hexagonal carborundum (SiC) in No. 186, O_Si at a single Shockley stacking fault (1SSF) of type (3,1) on (0001), 4H stacking, Zhdanov indices ordered towards the Si face, total charge 0 e | PBEsol on rescaled r²SCAN geometries (VASP) (remark: not checked against measurements) | E_seg (site nearest the SF plane vs. bulk h site, negative = bound): 0.011 eV | E_seg (lowest-energy site near the SF vs. bulk h site, negative = bound): -0.020 eV
hexagonal rhenium (Re) in No. 194, (0001) intrinsic stacking fault of type I2 with an N interstitial | r2SCAN (remark: not checked against measurements) | E_seg at the most favorable fault site, negative for attraction to the fault: -0.120 eV
S in place of one Si atom 0.4 Å below the Sc-terminated ScSi(010) surface, axes c < a < b, S relaxes off the site | r²SCAN+rVV10 on rescaled rev-vdW-DF2 geometries (remark: the same calculation in rev-vdW-DF2 missed its lab check on pure metals; reference state: run without spin, though it may be magnetic) | segregation energy E_seg with respect to the same type of site at a depth of 5.4 Å (negative if this site is favoured): -1.37 eV
Ag in Fm-3m, Au on Ag's site at the coherent twin boundary on (111) | RPBE on rescaled r²SCAN geometries (VASP) (remark: not checked against measurements) | segregation energy at the site closest to the fault plane (negative = bound): 0.002 eV | ΔE_seg (most favorable site near the fault, negative = segregation favored): 0.001 eV
hexagonal titanium (Ti) in No. 194, In substituting for Ti at the unstable stacking fault for 1/3[-12-10] slip on (10-10) | r2SCAN (remark: not checked against measurements; this method probably overstates the magnetism) | segregation energy at the site closest to the fault plane (negative = bound): -0.165 eV | ΔE_seg (most favorable site near the fault, negative = segregation favored): -0.235 eV
cubic zinc monosulfide (ZnS) in No. 216, Sb_S at the ISF on the (111) plane, q = -1 | r2SCAN (remark: not checked against measurements) | dopant segregation energy at the site closest to the fault plane, taken from the side of the polar fault with the lower dopant energy, negative values meaning segregation is favored: 0.016 eV | dopant segregation energy at the most favorable site near the fault, taken from the side of the polar fault with the lower dopant energy, negative values meaning segregation is favored: 0.006 eV
cubic platinum (Pt) in No. 225, Be_Pt at the ISF on the (111) plane | PBEsol on r²SCAN geometries (remark: not checked against measurements; a lower structure may be missing) | segregation energy at the site closest to the fault plane (negative = bound): 0.068 eV | ΔE_seg (most favorable site near the fault, negative = segregation favored): -0.023 eV
single Sc-for-Al substitution in the terminating Al plane of NiAl(100) | r²SCAN+rVV10 on rescaled rev-vdW-DF2 geometries (remark: the same calculation in rev-vdW-DF2 missed its lab check on pure metals) | segregation energy E_seg with respect to the same type of site at a depth of 5.7 Å (negative if this site is favoured): -1.59 eV
δ-Ni2Si(100) slab in which one Ni atom 0.7 Å below the Ni-terminated surface is replaced by Pd, unit cell with b < a < c | rev-vdW-DF2 (remark: this method missed its lab check on pure metals) | segregation energy E_seg with respect to the same type of site at a depth of 3.8 Å (negative if this site is favoured): -0.43 eV
cubic germanium (Ge) in No. 227, O_Ge at the (111) CTB, q = 0 | PBEsol on r²SCAN geometries (remark: not checked against measurements) | segregation energy at the site closest to the fault plane (negative = bound): -0.063 eV | ΔE_seg (most favorable site near the fault, negative = segregation favored): -0.086 eV
Ag_Ti defect 0.2 Å beneath the Si/Ti-terminated (0001) surface of Ti5Si3 | BEEF-vdW on rescaled rev-vdW-DF2 geometries (remark: the same calculation in rev-vdW-DF2 missed its lab check on pure metals; reference state: not fully relaxed) | segregation energy E_seg with respect to the same type of site at a depth of 5.1 Å (negative if this site is favoured): -1.31 eV
substitutional Mg replacing one N atom at a depth of 0.8 Å beneath the N-terminated ε-TaN(10-11) surface, optimized geometry has Mg off its nominal site | BEEF-vdW on rescaled rev-vdW-DF2 geometries (remark: the same calculation in rev-vdW-DF2 missed its lab check on pure metals; reference state: metastable, as a structure with a displaced host atom lies over 1 eV lower) | segregation energy E_seg with respect to the same type of site at a depth of 4.8 Å (negative if this site is favoured): -8.52 eV
cubic elemental tantalum (Ta) in No. 229, Cu_Ta at the (112) CTB, after in-plane rigid-body translation from the ideal configuration | r2SCAN (remark: not checked against measurements; the reference site may not be converged) | segregation energy at the site closest to the fault plane (negative = bound): -0.038 eV | ΔE_seg (most favorable site near the fault, negative = segregation favored): -0.050 eV
tetragonal moly disilicide (MoSi2) in No. 139, silicon on the molybdenum sublattice at the (110) stacking fault, 1/4[1-11] translation across the fault plane | r2SCAN (remark: not checked against measurements; a lower structure may be missing) | segregation energy at the site closest to the fault plane (negative = bound): -0.552 eV
cubic carbon (C) in No. 227, In_C at the ISF on the (111) plane, defect charge 0, associated charge carrier included, high-doping limit | HSE06 on r²SCAN geometries (remark: not checked against measurements) | segregation energy at the site closest to the fault plane (negative = bound): -0.841 eV
As in place of one Zr atom 1.1 Å below the Si-terminated ZrSi2(021) surface, axes c < a < b, As relaxes off the site | r²SCAN+rVV10 on rescaled rev-vdW-DF2 geometries (remark: the same calculation in rev-vdW-DF2 missed its lab check on pure metals; metastable, as a structure with a displaced host atom lies lower; reference state: metastable, as a structure with a displaced host atom lies lower) | segregation energy E_seg with respect to the same type of site at a depth of 4.6 Å (negative if this site is favoured): -0.86 eV
RuAl in Pm-3m, W on Ru's site at the top of the slip by [001] on (110) | PBEsol on r²SCAN geometries (remark: not checked against measurements; the straight path's top, though a path that relaxes sideways is lower) | segregation energy at the site closest to the fault plane (negative = bound): -0.185 eV | segregation energy E_seg on the site near the fault with the lowest r2SCAN energy, which this method does not place lowest, negative when bound: -0.087 eV
HfN in Fm-3m, Fe on Hf's site at the coherent twin boundary through the cations on (111) | r2SCAN (remark: not checked against measurements; the reference site may not be converged) | segregation energy at the site closest to the fault plane (negative = bound): 0.696 eV | ΔE_seg (most favorable site near the fault, negative = segregation favored): 0.110 eV | Δγ per 1% of sites (dilute random solution estimate): 14.6 mJ/m²
Sb in place of one Ti atom 1.3 Å below the Si-terminated C49-TiSi2(021) surface, axes a < c < b, Sb relaxes off the site | RPBE on rescaled rev-vdW-DF2 geometries (remark: the same calculation in rev-vdW-DF2 missed its lab check on pure metals; the real surface would probably be partly covered by its own adatoms; reference state: metastable, as a structure with a displaced host atom lies over 1 eV lower) | segregation energy E_seg with respect to the same type of site at a depth of 4.5 Å (negative if this site is favoured): -3.26 eV
hexagonal hafnium metal (Hf) in No. 194, Pd substituting for Hf at the I2 intrinsic stacking fault on (0001) | r2SCAN (remark: not checked against measurements) | segregation energy at the site closest to the fault plane (negative = bound): -0.186 eV | ΔE_seg (most favorable site near the fault, negative = segregation favored): -0.223 eV
Sc in place of one Rh atom 1.2 Å below the Rh(110) surface | rev-vdW-DF2 (remark: this method missed its lab check on pure metals; reference state: run without spin, though it may be magnetic) | segregation energy E_seg with respect to the same type of site at a depth of 5.2 Å (negative if this site is favoured): -0.35 eV